Calculations on the recoil ejection of Si(NH2) from the surface of Si(100)-(2×1), with one NH2 and one H on each dimer, and every NH2 on the same side of the row (Si(NH2) group with 3 Si–Si bonds to the solid and its Si at 2.25 Å below the outermost atom, launched as a whole with 8.5 eV along the outward normal, 1.18 nm² surface cell, T = 0 K, single trajectory) with r2SCAN molecular dynamics yield a force pulling the Si(NH2) back (at 8.71 fs) of 3.46 eV/Å, a force pulling the Si(NH2) back (at 17.71 fs) of 4.59 eV/Å, a force pulling the Si(NH2) back (at 29.71 fs) of 3.12 eV/Å, a force pulling the Si(NH2) back (at 44.71 fs) of 0.92 eV/Å, a force pulling the Si(NH2) back (at 62.31 fs) of 1.13 eV/Å and a force pulling the Si(NH2) back (at 82.21 fs) of 1.01 eV/Å.
With r2SCAN molecular dynamics, we obtain for the recoil ejection of Si(NH2) from the surface of (0001)-oriented beta-Si3N4 with 6.0 NH2 plus 6.0 NH per nm² of surface (22.62 eV center-of-mass recoil of Si(NH2) along the outward normal, with its Si atom 2.27 Å below the highest atom and 3 Si-N bonds to the substrate, cell area 1.50 nm², T = 0 K, one trajectory) a force pulling the Si(NH2) back (at 5.4 fs) of 7.45 eV/Å, a force pulling the Si(NH2) back (at 10.84 fs) of 9.39 eV/Å, a force pulling the Si(NH2) back (at 17.65 fs) of 8.65 eV/Å, a force pulling the Si(NH2) back (at 25.56 fs) of 4.81 eV/Å, a force pulling the Si(NH2) back (at 35.01 fs) of 3.54 eV/Å and a force pulling the Si(NH2) back (at 45.03 fs) of 2.35 eV/Å.